{"formula": "aqueous [Au(SO4)(OH)]²⁻ ion", "case": "linear, singlet, ligand bound by 1 sulfuryl O; ligand, in any protonation state: sulfate", "xc": "ωB97M-V/SMD//B3LYP-D4 with no outer waters", "Wiberg bond order between Au and the ligand's sulfuryl O": 0.33, "Wiberg bond order of the Au–hydroxide bond": 0.45}